Calculated properties

Ru (0001), bare, reaction HfCl4 → HfCl3* + Cl* at a full inhibitor layer of benzaldehyde (bound by benzaldehyde → C7H5O* + ½ H2; 2.5 per nm²), less one molecule per cell,, 1.57 nm² supercell by rev-vdW-DF2//r2SCAN+rVV10 (remark: not checked against measurements; other bonds change too; the inhibitors move aside, over an unknown barrier) => reaction energy with the products still adsorbed, referenced to the separated reactants -1.54 eV
elementary step CCCHCO* + * → CHCO* + C2* on Mo(110) by r2SCAN+rVV10//rev-vdW-DF2 (remark: not checked against measurements) => reaction energy relative to isolated adsorbed species, without coadsorbate interactions -0.71 eV